Calculated properties

We ran GGA-PBEsol on a substitutional Ga impurity at the Cd site in greenockite (CdS) (sublattice concentration 1/18) and found that its ΔE_sub is 0.74 eV.